{"compound": "an isolated pair of neutral Si and Pt atoms", "system": "lowest electronic state found, the interaction energy over the bare nuclei's repulsion", "method": "scalar-relativistic r²SCAN", "remark": "not checked against measurements", "screening function (0.6 Å apart)": 0.0330, "screening function (0.7 Å apart)": 0.0227, "screening function (0.8 Å apart)": 0.0159}
{"compound": "neutral Mg atom interacting with a neutral Al atom in vacuum", "system": "state: lowest found, ratio: interaction energy / unscreened nuclear repulsion energy", "method": "scalar-relativistic r²SCAN", "remark": "not checked against measurements", "screening function (1.4 Å apart)": 0.00758, "screening function (1.5 Å apart)": 0.00611, "screening function (1.6 Å apart)": 0.00485, "screening function (1.8 Å apart)": 0.00286, "screening function (2 Å apart)": 0.00153, "screening function (2.2 Å apart)": 0.000516}